DFT results

formula, case, theory, remark, smallest of the three pseudocubic lattice parameters [Å], intermediate pseudocubic lattice parameter [Å], maximum pseudocubic lattice parameter [Å]
"antipolar orthorhombic (Pbca) ZrO2 with Al on 6.25% of the cation sites and compensating vacancies on 1.56% of the O sites, the dopants filling adjacent cation planes in turn normal to the polar phase's b axis", unstrained Zr30Al2O63 supercell, DFT (PBEsol), not checked against measurements, 5.010, 5.057, 5.222
nonpolar orthorhombic Pbcn polymorph of HfO2 at cation fractions of 6.25% Si and 6.25% Sn, "cell and ions relaxed to zero stress, single Hf28Si2Sn2O64 SQS cell", r2SCAN meta-GGA, not checked against measurements, 4.866, 5.162, 5.668
antipolar orthorhombic (Pbca) ZrO2 with Mg on 6.25% of the cation sites and Nb on 12.5% of the cation sites, "stress-free, one quasi-random Zr26Nb4Mg2O64 cell", r2SCAN meta-GGA, not checked against measurements, 5.016, 5.076, 5.241
"Hf0.5Zr0.5O2:Sr (Pca2₁, 3.12% cation-site substitution, 1.56% of O sites vacant for charge balance)", "-3% biaxial strain relative to the polar phase's (111) plane, lowest-energy orientation for this phase, one Zr16Hf15SrO63 SQS cell", DFT-LDA, not checked against measurements, 4.965, 4.979, 5.142
"t-HfO2 (P42/nmc) doped with N and H at 1.56% and 1.56% of the anion positions, respectively", unstrained Hf32O62NH supercell, r²SCAN+rVV10, not checked against measurements, 5.047, 5.047, 5.167
antipolar o-ZrO2 (Pbca) with Ti substituted at 12.5% of the cation sites, "+2% biaxial strain relative to the polar phase's (001) plane, lowest-energy orientation for this phase, one Zr28Ti4O64 SQS cell", DFT (PBEsol), not checked against measurements, 4.896, 5.107, 5.346
nonpolar orthorhombic Pbcn polymorph of HfO2 at cation fractions of 6.25% Ca and 12.5% Ta, "cell and ions relaxed to zero stress, single Hf26Ta4Ca2O64 SQS cell", DFT (PBEsol), not checked against measurements, 4.907, 5.201, 5.697
tetragonal (P42/nmc) HfO2 with Nd on 6.25% of the cation sites and compensating vacancies on 1.56% of the O sites, "clamped to the polar phase's (001) plane at 0% biaxial strain, in its own lowest orientation, one quasi-random Hf30Nd2O63 cell", DFT-LDA, "not checked against measurements; the tetragonal cell is distorted, and is tetragonal only on average", 5.000, 5.053, 5.206
m-phase HfO2 (P21/c) containing strontium at 6.25% and tantalum at 12.5% of all cations, "cell and ions relaxed to zero stress, single Hf26Ta4Sr2O64 SQS cell", DFT-LDA, not checked against measurements, 5.071, 5.156, 5.215
"non-polar orthorhombic (Pbcn) HfO2 with La on 12.5% of the cation sites and compensating vacancies on 3.12% of the O sites, with the dopants filling adjacent cation planes in turn, normal to the polar phase's c axis", unstrained Hf28La4O62 supercell, DFT (PBEsol), not checked against measurements, 5.019, 5.216, 5.558
"ZrO2:Ga (Pca2₁, 6.25% cation-site substitution, 1.56% of O sites vacant for charge balance)", "-3% biaxial strain relative to the polar phase's (001) plane, lowest-energy orientation for this phase, one Zr30Ga2O63 SQS cell", r2SCAN meta-GGA, not checked against measurements, 4.910, 5.122, 5.336
"Sn-doped m-ZrO2 (P21/c), 6.25 cat% Sn", "-2% biaxial strain relative to the polar phase's (001) plane, lowest-energy orientation for this phase, one Zr30Sn2O64 SQS cell", r2SCAN meta-GGA, not checked against measurements, 4.966, 5.191, 5.398
"(Ca, W):ZrO2, antipolar orthorhombic Pbca, Ca/(all cations) = 3.12%, W/(all cations) = 3.12%", "cell and ions relaxed to zero stress, single Zr30CaWO64 SQS cell", DFT (PBEsol), not checked against measurements, 5.025, 5.076, 5.247
"ZrO2 + 6.25 at.% Sr (cation basis), orthorhombic Pbca, antipolar, with 3.12% of O sites empty to balance the dopant charge", "0% biaxial strain relative to the polar phase's (001) plane, lowest-energy orientation for this phase, one Zr30Sr2O62 SQS cell", r²SCAN+rVV10, not checked against measurements, 5.067, 5.149, 5.293
"(Mg, W):ZrO2, antipolar orthorhombic Pbca, Mg/(all cations) = 6.25%, W/(all cations) = 6.25%", "cell and ions relaxed to zero stress, single Zr28Mg2W2O64 SQS cell", r2SCAN meta-GGA, not checked against measurements, 5.023, 5.083, 5.246
tetragonal (P42/nmc) HfO2 with Gd on 12.5% of the cation sites and F on 6.25% of the anion sites, "stress-free, one quasi-random Hf28Gd4O60F4 cell", HSE06 hybrid DFT, "not checked against measurements; the tetragonal cell is distorted, and is tetragonal only on average", 5.125, 5.143, 5.220
antipolar Pbca phase of HfO2 with 3.12% cation-site La and 1.56% anion-site H substitution, "cell and ions relaxed to zero stress, single Hf31LaO63H SQS cell", DFT-LDA, not checked against measurements, 4.967, 5.019, 5.186
tetragonal (P42/nmc) Hf0.5Zr0.5O2 with La on 9.38% of the cation sites and V on 9.38% of the cation sites, "stress-free, one quasi-random Hf13Zr13La3V3O64 cell", DFT (PBEsol), "not checked against measurements; the tetragonal cell is distorted, and is tetragonal only on average", 5.112, 5.146, 5.199
t-phase Hf0.5Zr0.5O2 (space group P42/nmc) with 12.5 cation% Ti, "-2% biaxial strain relative to the polar phase's (111) plane, lowest-energy orientation for this phase, one Hf14Zr14Ti4O64 SQS cell", DFT (PBEsol), "not checked against measurements; the tetragonal cell is distorted, and is tetragonal only on average", 5.027, 5.030, 5.219
"Ho-doped m-ZrO2 (P21/c), 6.25 cat% Ho, with 1.56% compensating O vacancies", "cell and ions relaxed to zero stress, single Zr30Ho2O63 SQS cell", r²SCAN+rVV10, not checked against measurements, 5.168, 5.227, 5.328
polar orthorhombic (Pca21) HfO2 with Ce on 12.5% of the cation sites, "clamped to the polar phase's (111) plane at 0% biaxial strain, in its own lowest orientation, one quasi-random Hf28Ce4O64 cell", r2SCAN meta-GGA, not checked against measurements, 5.089, 5.126, 5.285
"t-HfO2 (P42/nmc) doped with N and F at 1.56% and 1.56% of the anion positions, respectively", unstrained Hf32O62NF supercell, DFT (PBEsol), not checked against measurements; the tetragonal cell has distorted in this method, 5.058, 5.081, 5.185
"HfO2 + 6.25 at.% La (cation basis), orthorhombic Pbca, antipolar, with 1.56% of O sites empty to balance the dopant charge", "-3% biaxial strain relative to the polar phase's (001) plane, lowest-energy orientation for this phase, one Hf30La2O63 SQS cell", DFT-LDA, not checked against measurements, 4.853, 5.055, 5.255
"tetragonal P42/nmc HfO2 with Sc and V substituting 9.38% and 9.38% of the cations, respectively", "cell and ions relaxed to zero stress, single Hf26Sc3V3O64 SQS cell", DFT (PBEsol), "not checked against measurements; the tetragonal cell is distorted, and is tetragonal only on average", 5.012, 5.063, 5.185
"ZrO2:Zn (Pca2₁, 3.12% cation-site substitution, 1.56% of O sites vacant for charge balance)", "0% biaxial strain relative to the polar phase's (111) plane, lowest-energy orientation for this phase, one Zr31ZnO63 SQS cell", DFT (PBEsol), not checked against measurements, 5.051, 5.080, 5.257
nonpolar orthorhombic Pbcn polymorph of HfO2 at cation fractions of 3.12% Si and 3.12% Ce, "cell and ions relaxed to zero stress, single Hf30SiCeO64 SQS cell", DFT-LDA, not checked against measurements, 4.895, 5.121, 5.589
"sulfur-substituted monoclinic HfO2, space group P21/c, with S on 3.12% of anion sites", unstrained Hf32O62S2 supercell, r2SCAN meta-GGA, not checked against measurements, 5.132, 5.242, 5.251
P42/nmc-phase ZrO2 whose cation sites are 3.12% Al and whose anion sites are 1.56% Cl, "cell and ions relaxed to zero stress, single Zr31AlO63Cl SQS cell", r²SCAN+rVV10, not checked against measurements, 5.091, 5.091, 5.224
"ZrO2:Er (Pca2₁, 6.25% cation-site substitution, 1.56% of O sites vacant for charge balance)", "0% biaxial strain relative to the polar phase's (001) plane, lowest-energy orientation for this phase, one Zr30Er2O63 SQS cell", DFT (PBEsol), not checked against measurements, 5.064, 5.098, 5.265
monoclinic (P21/c) HfO2 with Ho on 6.25% of the cation sites and compensating vacancies on 1.56% of the O sites, "stress-free, one quasi-random Hf30Ho2O63 cell", DFT-LDA, not checked against measurements, 5.084, 5.147, 5.241
tetragonal (P42/nmc) ZrO2 with Al on 3.12% of the cation sites and V on 3.12% of the cation sites, "stress-free, one quasi-random Zr30AlVO64 cell", r²SCAN+rVV10, not checked against measurements, 5.070, 5.074, 5.201
"Hf0.25Zr0.75O2 + 12.5 at.% Y (cation basis), orthorhombic Pbca, antipolar, with 3.12% of O sites empty to balance the dopant charge", "cell and ions relaxed to zero stress, single Zr21Hf7Y4O62 SQS cell", r2SCAN meta-GGA, -, 5.085, 5.149, 5.276